WHfMoO₆ (#149) was studied in PBEsol (remark: doubtful), where its electronic density of states near the Fermi level (within about 0.2 eV) equals 0.549 states/eV per atom and its maximum local spin moment equals 0.911 μ_B.
SrTiPt₂Sn (#119) was studied in r2SCAN, where its frequency of the lowest Γ-point optical mode (negative values denote imaginary frequencies) equals 77.83 cm^-1.
Within PBEsol, InGa₃NSb₃ (#156) is found to have an electronic density of states near the Fermi level (within about 0.2 eV) of 0.266 states/eV per atom.
Within r2SCAN, KRbNa₂S₂ (#99) is found to have a heat of formation of -1.29 eV/atom.